Simulation summary

DFT-r2SCAN predicts that Hf2ZnC (space group R-3m) has a spectral reflectance R(λ) at 450 nm of 43 %, a spectral reflectance R(λ) at 550 nm of 40 %, a spectral reflectance R(λ) at 633 nm of 48 % and a spectral reflectance R(λ) at 650 nm of 51 %.

DFT-r2SCAN predicts that NiPt2Zn3 (space group P-3m1) has an ωp of 5.08 eV, a Fermi-surface rms average of vF of 6.17 ×10⁵ m/s, a figure of merit ρ0λ of 14.5 ×10⁻¹⁶ Ω m², a lowest plasma frequency ωp of 4.90 eV, a maximum plasma energy ħω_p of 5.16 eV and a figure of merit ρλ along the optimal transport axis of 13.3 ×10⁻¹⁶ Ω m².